Au at a Σ = 19 (116)[1-10] symmetric tilt GB in body-centred cubic Mo (A = 0.61 nm² per solute) was studied in RPBE (remark: only its sign in r2SCAN was checked against measurements), where its Rice-Wang change in work of separation per solute atom, solute at its most stable site on either fracture surface (negative if embrittling) equals -1.30 eV.
Within RPBE, interfacial Ni in the Mo(110)/N-TiN(111) coincidence interface (N-terminated TiN) (areal solute density 1/0.98 nm⁻², commensurate 14:13 surface cells, θ = 0.8°, ε(TiN) = 0.2%, -2.7%) (remark: the same calculation in r2SCAN missed its lab check; an idealized interface, with no sites tried inside the TiN; the fracture surfaces are metastable) is found to have a change in Griffith work of interfacial separation per solute atom (Rice-Wang, negative if embrittling), solute on the TiN fracture surface of -0.28 eV.
interstitial N at the coincidence interface of IrAl(110) with O-terminated α-quartz SiO2(0001) (one solute atom per 1.27 nm², matched at 10:6 surface cells, rotated by 0°, SiO2 strained by 1.4% and -0.6%) was studied in r²SCAN (remark: this method missed its lab check; an idealized interface, with no sites tried inside the SiO2; the partner has distorted; the host has moments that may be an artifact; the conductor would break within itself first; the fracture surfaces are metastable; the bare oxygen-rich face may have a lower form), where its change in Griffith work of interfacial separation per solute atom (Rice-Wang, negative if embrittling), solute on the IrAl fracture surface equals -0.82 eV and its change in work of separation per unit area, solute on the IrAl fracture surface equals -0.10 J m-2.
Within PBEsol, Cu substituting for Si at the coincidence interface of tetragonal MoSi2(110) with N-terminated TiN(111) (one solute atom per 0.71 nm², matched at 4:9 surface cells, rotated by 0.1°, TiN strained by 0.9% and 0.6%) (remark: the same calculation in r2SCAN missed its lab check; an idealized interface, with no sites tried inside the TiN; the fracture surfaces are metastable) is found to have a change in Griffith work of interfacial separation per solute atom (Rice-Wang, negative if embrittling), solute on the MoSi2 fracture surface of -0.81 eV.